First-principles data

Q: What does r2SCAN+D3(BJ) give for monoclinic In4PbGe3Te4 (space group Pm, no. 6) ((001) in-plane biaxial strain of +0.75%)?
A: The average volume per atom is 33.1 A^3/atom.

Q: What does r2SCAN meta-GGA give for tetragonal LuNb2Al4 (space group I4/mmm, no. 139) ((001) in-plane biaxial strain of +3%)?
A: The cell length a is 7.031 Å, the lattice parameter c is 5.336 Å, the density ρ is 5.902 g cm⁻³, the mean nearest-neighbor separation is 2.753 Å, the minimum distance from Lu to its nearest neighbors is 3.047 Å and the longest Lu–X distance (X = first-shell neighbor) is 3.760 Å.

Q: What does HSEsol give for cubic GeSiO3 (space group Pm-3m, no. 221)?
A: The computed direct gap Eg,dir is 3.429 eV and the median energy of optical excitations is 7.119 eV.

Q: What does MACE-MPA-0 (machine-learned potential) give for orthorhombic ZrCoNi (space group Cmcm, no. 63) (remark: without LO-TO splitting)?
A: The highest-frequency Γ mode without LO–TO splitting is 238 1/cm.

Task: estimate the PET-MAD-S 1.6 (machine-learned potential) result for C11b Cr2Al (space group I4/mmm, no. 139) (+2% [100] uniaxial strain, lateral dimensions fixed).
Answer: strain energy 4.314 meV atom⁻¹ and uniaxial tensile stress (negative in compression) 5.597 GPa

Task: estimate the r2SCAN meta-GGA result for trigonal HfZr3Pb2As2 (space group P3m1, no. 156).
Answer: computed VBM–CBM gap 0.00 eV

Q: What does HSE06 hybrid DFT give for tetragonal Zr2PtIr3Si4 (space group P-4m2, no. 115)?
A: The near-Fermi-level density of states (DOS, window half-width ≈ 0.2 eV) is 0.248 states/eV per atom, the G_VRH is 73.15 GPa, the Young's modulus (Voigt–Reuss–Hill average) is 198.2 GPa, the C11 is 300.9 GPa, the C12 is 174.8 GPa and the C13 is 199.4 GPa.

Q: What does r2SCAN meta-GGA give for rhombohedral SnZnGe2O6 (space group R3, no. 146) (R3-type order, 29% pairs of dissimilar atoms)?
A: The electron effective mass is 0.59 m_0.

Q: What does r2SCAN meta-GGA give for orthorhombic IrCo2RuSi4 (space group Pmmm, no. 47) (at p = 10 GPa)?
A: The average volume per atom is 11.3 A^3/atom.

Q: What does LAK give for cubic carbon dioxide (space group Pa-3, no. 205) (at p = 3 GPa)?
A: The electron effective mass is 0.68 m_0.

Q: What does HSE06 hybrid DFT give for monoclinic K2SrCd2Te4 (space group C2/m, no. 12) ((010) in-plane biaxial strain of -0.8%)?
A: The computed VBM–CBM gap is 2.05 eV.

Task: estimate the DFT-LDA result for monoclinic HfZrI4Cl2 (space group C2, no. 5) ((001) in-plane biaxial strain of -1%).
Answer: average volume per atom 31.6 A^3/atom

Task: estimate the DFT-LDA result for tetragonal V2AuAl (space group I4/mmm, no. 139) (remark: doubtful).
Answer: Fermi-surface average of vF 3.301 10⁵ m/s

Q: What does EV93 give for Mg2Hg3ZnS6 (space group P3m1) (at 1 GPa)?
A: The computed VBM–CBM gap is 1.11 eV.

Task: estimate the DFT-LDA result for hexagonal BaCu2Ge (space group P6_3/mmc, no. 194).
Answer: near-Fermi-level density of states (DOS, window half-width ≈ 0.2 eV) 0.411 states/eV per atom

Q: What does r2SCAN meta-GGA give for orthorhombic Ba2IrPdIn4 (space group Amm2, no. 38)?
A: The near-Fermi-level density of states (DOS, window half-width ≈ 0.2 eV) is 0.430 states/eV per atom.